Compound & Method & Shortest bond between an Rh atom of the adsorbate and an Rh atom of the surface [Å] & Minimum adsorbate–surface C–Rh distance [Å] & max. Rh-C bond length (adsorbate) [Å] & d(C–C) in the adsorbate [Å] & max. C-O bond length (adsorbate) [Å] & d_Rh–O of the adsorbed species [Å] \\
\hline
Rh(C2H4)(CO)2 adsorbed on Rh(111) & rev-vdW-DF2 & 2.60 & 2.02 & 2.19 & 1.40 & 1.24 & 2.26 \\